Simulation summary

Formula, Symmetry, System, Method, Remark, Result
(101) surface of α-cristobalite SiO2 with 4.9 Q³ silanols/nm², -, "band of the bend of OH bonded to Si (mixed with the Si-O stretch of OH bonded to Si; motion of the slab's own bonds; the higher in wavenumber of 2 such; 2 modes per cell) at the reacting site before the step O-SiMe3* + AlMe3 → O-AlMe2* + SiMe4 (earlier: SiMe3(NMe2) binds at O-H and loses NMe2 as HNMe2), 1.6 nm² cell", DFT (PBEsol), not checked against measurements, "infrared intensity (per cell, field normal to the surface) 11 km/mol"
WN, Pm-3m, "Ir substitutional on N, rich limits set by the pure elements or spontaneous vacancies, ignoring other compounds", RPBE on r2SCAN geometries, not checked against measurements, "solution energy (W-rich, Ir from bulk Ir) 3.18 eV; solution energy (N-rich, Ir from bulk Ir) 3.66 eV"
reactant complex of the gas-phase abstraction MoH2(EtCp)2 + O → MoH(EtCp)2 + OH, -, triplet, ωB97M-V//ωB97X-D3(BJ), not checked against measurements, enthalpy at 298 K relative to the separated reactants -117.9 kJ/mol
rhombohedral YOF, R-3m, "Ag substitutional on Y, with the pure elements as reservoirs", r2SCAN with HSE06 band edges, not checked against measurements, formation energy with Fermi level in mid gap 9.42 eV; most stable charge with Fermi level in mid gap -2 e
a-In-Zn-O (cation ratio In:Zn = 1:2), -, "O atom (bonded to 4 Zn; 3.21 Å from the defect) at an O vacancy (charge 0; the missing O was bonded to 4 Zn; nearest metals Zn at 1.6 Å, Zn at 1.7 Å, Zn at 1.8 Å, Zn at 2.4 Å and Zn at 3.4 Å)", r2SCAN meta-GGA, such values missed their lab check; a learned potential made the glass, quadrupole coupling C_Q of ¹⁷O 2.61 MHz; field-gradient asymmetry η 0.79
CdTe (F-43m) with Sb on 6.25% of the Te sites (9.0×10²⁰ cm⁻³), -, "periodic array of neutral dopants, at the undoped r2SCAN+rVV10 lattice", r2SCAN meta-GGA, the same calculation in HSE06 missed its lab check, change from spin-orbit coupling in the optical effective mass (undoped host with as many holes in rigid bands) 15 %
GaSb-I, -, "complex of an interstitial H atom and a Sb-site vacancy, charge 0, Cs symmetry, local vibrational mode: the 3rd highest of 3, a bend or wag of H across its bond to Ga", r2SCAN meta-GGA, -, isotope shift of the harmonic wavenumber (D in place of the defect's H) -135.7 cm-1; harmonic H/D wavenumber ratio (D in place of the defect's H) 1.397
WO(C2O4)3²⁻ (aq), -, "pentagonal bipyramidal, singlet, ligand bound by 6 carboxyl O; ligand, in any protonation state: oxalate", ωB97M-V/SMD//B3LYP-D4 with 12 explicit outer waters, -, total intrinsic atomic orbital charge on the outer waters -0.27 e
C, Fd-3m, "Mg on C's site, net spin 1 μB at charge -1 and 0 μB at charge -2", HISS, such values missed their lab check, "relaxation energy (charge -1, from the geometry of charge -2) 0.18 eV; Huang Rhys factor (charge -1, from the geometry of charge -2) 1.8; effective phonon energy (charge -1, along the -1/-2 configuration coordinate) 97 meV; relaxation energy (charge -2, from the geometry of charge -1) 0.19 eV; Huang Rhys factor (charge -2, from the geometry of charge -1) 1.8; effective phonon energy (charge -2, along the -1/-2 configuration coordinate) 103 meV"
bixbyite In2O3, Ia-3, "N on O's site next to interstitial H, net spin 1 μB at charge +3 and 0 μB at charge +2, in a metastable form at charge +3", HSE06 hybrid DFT, it has rearranged away from the named sites; one charge is never the lowest (negative U); the pair isn't bound at some charges; such energies were too low in their lab check, vertical emission energy if radiative (electron capture at charge +3) 0.61 eV
CH3CH2I adsorbed on Ru(0001) with an O precoverage of 9.8 nm⁻², -, 1.02 nm² cell, rev-vdW-DF2, this method missed its lab check on clean surfaces, adsorption energy (negative if bound) -1.23 eV; change in adsorption energy from the clean surface (positive if weaker) 0.20 eV
Al2O3 on 4H-SiC(0001), -, O atom (bonded to 1 C at 1.45 Å and 1 Al at 1.76 Å with an angle of 138°; 2.4 Å from the defect's centre; 0.6 Å into the amorphous Al2O3 from the interface at the C face (000-1) of 4H-SiC) at an O vacancy (charge 0; 1.8 Å into the amorphous Al2O3 from the interface at the C face (000-1) of 4H-SiC) in a stack, HSE06 ΔSCF, atoms' shifts narrowly missed their lab check; one small model of the interface, core-level O 1s binding-energy shift (relative to the mean line inside the amorphous Al2O3 without the defect) -0.29 eV
Ti3SiC2, P63/mmc, "H bound to the C vacancy, H next to 6 Ti", RPBE on rescaled r2SCAN geometries, not checked against measurements, "binding energy of interstitial H to the vacancy (positive if they attract, without zero-point energy) 1.19 eV; binding energy of interstitial H to the vacancy (positive if they attract, with zero-point energy from r2SCAN) 1.16 eV"
"(0001) surface of α-Al2O3, hydroxylated with 15.3 bridging OH per nm²", -, "reaction O-H* + Al(iBu)3 → O-Al(iBu)2* + isobutane (first ligand exchange), 1.37 nm² cell", transition-state theory on HSE06-D3(BJ)//r2SCAN+rVV10, r2SCAN+rVV10 missed its lab check on barriers, "log10 of the rate constant of crossing the barrier in s⁻¹ (from the adsorbed state, 100 °C) 2.8; log10 of the rate constant of crossing the barrier in s⁻¹ (from the adsorbed state, 200 °C) 5.0; log10 of the rate constant of crossing the barrier in s⁻¹ (from the adsorbed state, 300 °C) 6.4; log10 of the rate constant of crossing the barrier in s⁻¹ (from the adsorbed state, 400 °C) 7.4"
"clean (010) face of orthorhombic NiSi (Pnma, shortest axis b)", -, "N atom (bonded to H, C and Si, and to Si of the surface) of intact adsorbed SiH2(NHtBu)2, coverage 0.44 per nm²", RPBE ΔSCF on r2SCAN+rVV10 geometries, "not checked against measurements; the thin slab distorts; the surface is metastable, as it has a lower form", "core-level N 1s binding-energy shift (relative to N bonded to H, C and Si in gaseous SiH2(NHtBu)2, after adding the adsorbate-free surface's work function) 0.44 eV"
the aqueous half-reaction [TeOF5(OH)]²⁻ + 2 H⁺ + 2 e⁻ ⇌ [TeF5(OH)]²⁻ + H2O, -, -, DLPNO-CCSD(T)/CBS//B3LYP-D4 plus ωB97M-V/SMD solvation with no outer waters, the same calculation in ωB97M-V/SMD missed its lab check; the method's mean absolute error on like measurements is 0.29 V, standard reduction potential vs SHE 1.19 V
a bilayer of HfSSe (S-Hf-Se from the bottom) on SnS2 midway between AbC AbC and AbC BcA stacking, -, "sites lettered from the bottom, anions in capitals, strained to a common lattice", rev-vdW-DF2, not checked against measurements, electrostatic potential step (vacuum above minus below) 32.6 mV
2H-AlN, -, "complex of an Al-site vacancy and a Sc substitutional on Al, in its lowest form at each charge", DD-r2SCAN, not checked against measurements, "relaxation volume (charge -1, Fermi level at the valence band top) 10.3 Å³; relaxation volume (charge -1, Fermi level at the conduction band bottom) 3.2 Å³; slope of the formation energy with tensile biaxial strain in the (001) plane (charge -1, Fermi level at the valence band top) -447 meV/%; slope of the formation energy with tensile strain under uniaxial stress along [100] (charge -1, Fermi level at the valence band top, minimum over orientations) -159 meV/%; slope of the formation energy with tensile strain under uniaxial stress along [100] (charge -1, Fermi level at the valence band top, maximum over orientations) -159 meV/%"
reaction Al(CH3)3* → Al(CH3)2* + CH3* on Al-terminated γ-TiAl(110) precovered with 17.5 Al per nm², -, 1.37 nm² cell, r2SCAN+rVV10//rev-vdW-DF2, the same calculation in rev-vdW-DF2 missed its lab check on clean surfaces' barriers; the slab's lower magnetic state isn't used, "energy of the transition state relative to the gas-phase reactant -0.87 eV; energy of the transition state less that on the clean surface, both relative to the gas 0.30 eV"
rhombohedral perovskite LaAlO3, -, interstitial Cu atom, DD-RSH-CAM, -, "distance from the Cu atom to its nearest neighbour, O (charge +3) 1.78 Å; distance from the Cu atom to its nearest neighbour, O (charge +2) 1.88 Å; distance from the Cu atom to its nearest neighbour, O (charge +1) 1.94 Å; distance from the Cu atom to its nearest neighbour, O (charge 0) 2.01 Å"
amorphous HfO2 surface with OH at an areal density of 6.7 nm⁻², -, "C atom (in C12H29N3Ta; bonded to 2 H, N and C; one of 4 alike) of the adsorbed product of the step O-H* + Ta(NtBu)(NEt2)3 → O-Ta(NtBu)(NEt2)2* + HNEt2, coverage 0.84 per nm²", PBEsol ΔSCF on r2SCAN+rVV10 geometries, "its lab check passed, but had no case like this; one small patch, and a learned potential made the glass; the product may have lower forms", "core-level C 1s binding energy (from the vacuum level of the adsorbate-free surface, calibrated to one measured line) 289.96 eV"
N vacancy with added H and F near the interface of Al2O3 on GaN(0001), -, "1.5 Å into the GaN from interface 1, the Ga face, (0001), of GaN against Al2O3", HISS, one site in one model; includes a wider rearrangement of the stack; an unsure charge correction; not checked against measurements, binding energy (positive if bound) relative to a free H atom and a free F atom (charge -3 before and after) 7.81 eV
a-In-Ga-O (cation ratio In:Ga = 1:5), -, "O atom (bonded to 1 In and 2 Ga; 3.91 Å from the defect) at an O vacancy (charge +2; the missing O was bonded to 3 Ga; nearest metals Ga at 2.1 Å, Ga at 2.3 Å, Ga at 2.7 Å, Ga at 2.7 Å and Ga at 3.8 Å)", LAK on r2SCAN geometries, such values missed their lab check; a learned potential made the glass, quadrupole coupling C_Q of ¹⁷O 5.16 MHz
amorphous In-Ga-Zn oxide (In:Ga:Zn = 1:2:1), -, "O atom (bonded to 2 Ga and 2 Zn; 2.53 Å from the defect) at interstitial H (charge +1; as a hydroxyl; nearest metals Ga at 2.4 Å, Ga at 2.4 Å, Zn at 2.6 Å, Zn at 2.7 Å and In at 2.8 Å)", LAK on r2SCAN geometries, "such values missed their lab check; a learned potential made the glass; the sign means little, as η is near 1", quadrupole coupling C_Q of ¹⁷O 1.23 MHz